Computed values

Q: What does SCAN give for carbon on the nitrogen site (C_{N}) in WC-type VN (dopant: C, 5.56%) (remark: doubtful)?
A: The density of electronic states g(E) within roughly 0.4 eV on either side of the Fermi level is 0.236 states/eV per atom.

Task: estimate the SevenNet-0 (machine-learned potential) result for trigonal ordered Ge0.25Si0.75C in No. 156.
Answer: atomic volume 11.2 A^3/atom

Task: estimate the DFT (r2SCAN) result for a 2D form of trigonal PTaC2 in No. 156 (2-layer).
Answer: density of electronic states g(E) within roughly 0.2 eV on either side of the Fermi level 0.243 states/eV per atom

Task: estimate the DFT (r2SCAN) result for a 2D form of BiSbSTe2.
Answer: E_vac − E_VBM 5.41 eV

Q: What does r2SCAN+D4 give for orthorhombic AlB3P2Sb2 in No. 35?
A: The density of electronic states g(E) within roughly 0.4 eV on either side of the Fermi level is 0.038 states/eV per atom.

Q: What does DFT (PBEsol) give for zinc on the platinum site (ZnPt) (site 1 of 3) in tetragonal Pt3Al in No. 127 (dopant: Zn, 8.33%) (remark: doubtful: this method may have relaxed the cell to another structure than the given one)?
A: The density of electronic states g(E) within roughly 0.4 eV on either side of the Fermi level is 0.382 states/eV per atom.

Task: estimate the optB88-vdW result for a neutral vacancy on the nitrogen sublattice (VN) (site 4 of 4) in monoclinic Ti7NbN8 in No. 12 (32-atom cell, chemical potentials of the pure elements) (remark: doubtful: it includes the strain energy of another functional's geometry).
Answer: energy of formation 2.63 eV

Q: What does DFT (r2SCAN) give for a (1 1 0) slab of tetragonal Ru2PtNi in No. 99 (3.8 Å thin film)?
A: The density of electronic states g(E) within roughly 0.2 eV on either side of the Fermi level is 1.433 states/eV per atom.